First-principles data

WC predicts that MgCdCu3Ga (space group P63mc, no. 186) has a density of states within about 0.4 eV of the Fermi energy of 0.194 states/eV per atom.

r²SCAN predicts that D8m Mo5Si3 (under an applied pressure of 6 GPa) has a density of states within about 0.4 eV of the Fermi energy of 0.589 states/eV per atom.

HSE gives FeCoNi (space group Pnma) a density of states within about 0.4 eV of the Fermi energy of 0.284 states/eV per atom, a spin polarization near the Fermi level of -23.37 % and a maximum atom-resolved spin moment of 3.398 μB.

HSE predicts that WCu3 (space group Pmmn, no. 59) (in the WNi3 lattice) has a density of states within about 0.4 eV of the Fermi energy of 0.473 states/eV per atom.

SCAN predicts that ZrTa6C7 (space group C2/m, no. 12) ((001)-plane biaxial strain: +3%) has a density of states within about 0.4 eV of the Fermi energy of 0.302 states/eV per atom.

AM05 gives MnBPb (space group P21/m) (spins up-up-down-down) a density of states within about 0.4 eV of the Fermi energy of 0.817 states/eV per atom, a maximum atom-resolved spin moment of 2.249 μB and an energy relative to the ferromagnetically initialized state of 72.56 meV per Mn atom.

mBEEF predicts that GeSn3S5Te3 (space group P3m1) has a density of states within about 0.4 eV of the Fermi energy of 0.315 states/eV per atom.

r²SCAN predicts that TiWPd2Si2 (space group P21/m, no. 11) has a density of states within about 0.4 eV of the Fermi energy of 0.527 states/eV per atom.

r²SCAN gives NpNi2Si2 (space group I4/mmm, no. 139) a density of states within about 0.4 eV of the Fermi energy of 1.001 states/eV per atom and a maximum atom-resolved spin moment of 3.371 μB.

GGA-PBEsol predicts that Al5N3PAs (space group Imm2, no. 44) has a density of states within about 0.4 eV of the Fermi energy of 0.060 states/eV per atom.

WC gives theta-Al2Cu (space group I4/mcm) a density of states within about 0.4 eV of the Fermi energy of 0.338 states/eV per atom.

DFT-LDA predicts that Cu4PbSiS4Se2 (space group Cm, no. 8) ((001)-plane biaxial strain: -3.6%, cell clamped out of plane) has a density of states within about 0.4 eV of the Fermi energy of 0.283 states/eV per atom.

PBEsol+SOC gives Ti4CoAu8Al3 (space group P4/mmm, no. 123) (under an applied pressure of 8 GPa) a density of states within about 0.4 eV of the Fermi energy of 0.828 states/eV per atom, a maximum atom-resolved spin moment of 1.515 μB and a largest orbital moment magnitude on any atom of 0.092 μB.

r²SCAN gives Ti2Al3Pt3 (space group R-3m, no. 166) (remark: doubtful: the average over energy may be far from the value at the Fermi level itself, and can even change the other way) a density of states within about 0.4 eV of the Fermi energy of 0.595 states/eV per atom.

GFN1-xTB (tight binding) gives TaWMo2S8 (space group Cm, no. 8) a density of states within about 0.4 eV of the Fermi energy of 0.364 states/eV per atom.

SOGGA predicts that Sc2GeSe (space group Pmmn) has a density of states within about 0.4 eV of the Fermi energy of 0.270 states/eV per atom.